Relaxed structures from a DFT study of a neutral C atom on Si's site in clean Si(001)-2×1, with its top layer of P

They can include metastable forms and reference structures, such as a clean host or a free molecule. Learned potentials proposed many of the starting structures, and made any amorphous part.

A slab (CH32P16Si207), relaxed in r2SCAN+rVV10 with the first 64 atoms held:
256
Lattice="15.3748 0 0 0 15.3748 0 0 0 32.5" pbc="T T F"
H 1.133 1.922 6
H 2.711 1.922 6
H 4.977 1.922 6
H 6.554 1.922 6
H 8.82 1.922 6
H 10.398 1.922 6
H 12.664 1.922 6
H 14.242 1.922 6
H 1.133 5.766 6
H 2.711 5.766 6
H 4.977 5.766 6
H 6.554 5.766 6
H 8.82 5.766 6
H 10.398 5.766 6
H 12.664 5.766 6
H 14.242 5.766 6
H 1.133 9.609 6
H 2.711 9.609 6
H 4.977 9.609 6
H 6.554 9.609 6
H 8.82 9.609 6
H 10.398 9.609 6
H 12.664 9.609 6
H 14.242 9.609 6
H 1.133 13.453 6
H 2.711 13.453 6
H 4.977 13.453 6
H 6.554 13.453 6
H 8.82 13.453 6
H 10.398 13.453 6
H 12.664 13.453 6
H 14.242 13.453 6
Si 0 1.922 6.968
Si 3.844 1.922 6.968
Si 7.687 1.922 6.968
Si 11.531 1.922 6.968
Si 0 5.766 6.968
Si 3.844 5.766 6.968
Si 7.687 5.766 6.968
Si 11.531 5.766 6.968
Si 0 9.609 6.968
Si 3.844 9.609 6.968
Si 7.687 9.609 6.968
Si 11.531 9.609 6.968
Si 0 13.453 6.968
Si 3.844 13.453 6.968
Si 7.687 13.453 6.968
Si 11.531 13.453 6.968
Si 0 0 8.327
Si 3.844 0 8.327
Si 7.687 0 8.327
Si 11.531 0 8.327
Si 0 3.844 8.327
Si 3.844 3.844 8.327
Si 7.687 3.844 8.327
Si 11.531 3.844 8.327
Si 0 7.687 8.327
Si 3.844 7.687 8.327
Si 7.687 7.687 8.327
Si 11.531 7.687 8.327
Si 0 11.531 8.327
Si 3.844 11.531 8.327
Si 7.687 11.531 8.327
Si 11.531 11.531 8.327
Si 1.921 -0.001 9.679
Si 5.765 -0.001 9.69
Si 9.61 -0.001 9.679
Si 13.454 0 9.69
Si 1.921 3.844 9.679
Si 5.765 3.844 9.689
Si 9.61 3.844 9.679
Si 13.453 3.844 9.689
Si 1.921 7.687 9.679
Si 5.765 7.688 9.689
Si 9.61 7.688 9.679
Si 13.453 7.687 9.689
Si 1.921 11.532 9.679
Si 5.765 11.532 9.689
Si 9.61 11.532 9.679
Si 13.454 11.532 9.69
Si 1.92 1.922 11.032
Si 9.611 1.922 11.032
Si 1.92 5.766 11.033
Si 9.61 5.766 11.033
Si 1.92 9.61 11.032
Si 9.611 9.61 11.032
Si 1.917 13.453 11.036
Si 9.612 13.453 11.035
Si 5.765 1.921 11.052
Si 13.454 1.922 11.051
Si 5.765 5.766 11.052
Si 13.454 5.766 11.052
Si 5.765 9.61 11.052
Si 13.454 9.609 11.051
Si 5.765 13.453 11.053
Si 13.457 13.453 11.054
Si 0.01 1.922 12.402
Si 3.83 1.922 12.399
Si 7.7 1.921 12.399
Si 11.522 1.922 12.4
Si 0.01 5.766 12.404
Si 3.831 5.766 12.4
Si 7.7 5.766 12.4
Si 11.522 5.766 12.401
Si 0.01 9.609 12.402
Si 3.83 9.61 12.399
Si 7.7 9.61 12.399
Si 11.522 9.609 12.4
Si 0.01 13.453 12.413
Si 3.828 13.453 12.4
Si 7.7 13.453 12.401
Si 11.525 13.453 12.402
Si 0.015 0.006 13.769
Si 3.821 0 13.758
Si 7.706 0.001 13.759
Si 11.519 0.001 13.76
Si 0.017 3.842 13.763
Si 3.824 3.843 13.757
Si 7.706 3.843 13.757
Si 11.517 3.843 13.759
Si 0.017 7.689 13.763
Si 3.824 7.688 13.757
Si 7.706 7.688 13.757
Si 11.517 7.688 13.759
Si 0.015 11.525 13.769
Si 3.82 11.531 13.758
Si 7.706 11.53 13.759
Si 11.52 11.531 13.76
Si 5.761 0 15.074
Si 13.451 0.007 15.096
Si 5.765 3.842 15.075
Si 13.453 3.843 15.087
Si 5.764 7.689 15.075
Si 13.453 7.688 15.087
Si 5.761 11.532 15.074
Si 13.451 11.524 15.096
Si 1.921 0.006 15.163
Si 9.615 -0.001 15.151
Si 1.922 3.843 15.157
Si 9.612 3.843 15.151
Si 1.922 7.688 15.157
Si 9.612 7.688 15.151
Si 1.921 11.526 15.163
Si 9.616 11.532 15.151
Si 5.762 1.92 16.417
Si 13.449 1.931 16.447
Si 5.765 5.766 16.414
Si 13.457 5.766 16.428
Si 5.762 9.611 16.417
Si 13.448 9.6 16.447
Si 5.758 13.453 16.415
Si 13.45 13.453 16.431
Si 1.927 1.929 16.542
Si 9.618 1.92 16.523
Si 1.923 5.765 16.529
Si 9.613 5.766 16.522
Si 1.927 9.602 16.542
Si 9.618 9.611 16.523
Si 1.912 13.453 16.529
Si 9.612 13.453 16.526
Si 3.91 1.934 17.847
Si 7.636 1.909 17.811
Si 3.903 5.765 17.83
Si 7.633 5.766 17.819
Si 11.588 5.765 17.834
Si 15.324 5.766 17.839
Si 3.91 9.597 17.847
Si 7.636 9.622 17.811
Si 3.89 13.453 17.824
Si 7.628 13.453 17.818
Si 11.585 13.453 17.842
Si 15.314 13.453 17.845
Si 11.576 1.934 17.86
Si 15.324 1.929 17.851
Si 11.576 9.597 17.86
Si 15.324 9.602 17.851
Si 11.605 0 19.205
Si 15.288 0.003 19.205
Si 7.616 3.829 19.157
Si 3.946 3.864 19.21
Si 11.599 3.868 19.22
Si 15.311 3.854 19.21
Si 3.946 7.667 19.209
Si 7.616 7.702 19.157
Si 11.599 7.663 19.22
Si 15.311 7.677 19.211
Si 3.913 11.534 19.185
Si 7.601 11.537 19.178
Si 11.604 11.531 19.205
Si 15.288 11.528 19.205
Si 3.913 15.372 19.185
Si 7.602 15.369 19.178
Si 1.918 0.002 20.393
Si 1.945 3.856 20.404
Si 9.58 3.874 20.399
Si 1.945 7.675 20.404
Si 9.58 7.658 20.399
Si 1.918 11.529 20.393
Si 9.594 11.54 20.386
Si 9.594 15.365 20.386
Si 13.444 0.006 20.727
Si 5.818 3.861 20.709
Si 13.458 3.851 20.716
Si 5.817 7.67 20.708
Si 13.458 7.68 20.716
Si 5.756 11.539 20.688
Si 13.444 11.525 20.726
Si 5.756 15.367 20.687
Si 9.579 1.927 21.641
Si 9.579 9.604 21.641
Si 1.922 1.925 21.676
Si 2.035 5.766 21.707
Si 9.416 5.766 21.744
Si 1.922 9.606 21.676
Si 1.912 13.453 21.675
Si 9.584 13.453 21.685
Si 5.747 1.917 22.087
Si 13.441 1.937 22.144
Si 6.107 5.766 22.146
Si 13.468 5.766 22.14
Si 5.747 9.614 22.086
Si 13.441 9.594 22.144
Si 5.752 13.453 22.116
Si 13.441 13.453 22.141
C 7.949 5.767 22.967
Si 3.632 1.92 23.233
Si 7.864 1.986 23.182
Si 11.264 1.953 23.22
Si 0.285 5.766 23.248
Si 3.809 5.765 23.244
Si 11.253 5.766 23.202
Si 7.864 9.544 23.181
Si 3.632 9.611 23.233
Si 11.264 9.578 23.22
Si 0.215 13.453 23.247
Si 3.617 13.453 23.236
Si 7.878 13.453 23.246
Si 11.288 13.452 23.245
Si 0.227 1.934 23.251
Si 0.226 9.597 23.25
P 8.303 4.181 24.213
P 8.303 7.349 24.211
P 10.577 3.901 24.431
P 10.577 7.631 24.431
P 0.78 0.003 24.516
P 3.078 -0.001 24.51
P 10.72 0.027 24.496
P 8.433 0.052 24.502
P 0.831 3.849 24.525
P 3.136 3.841 24.509
P 0.832 7.682 24.524
P 3.136 7.69 24.51
P 0.779 11.528 24.516
P 3.077 11.532 24.51
P 8.432 11.479 24.502
P 10.719 11.504 24.496
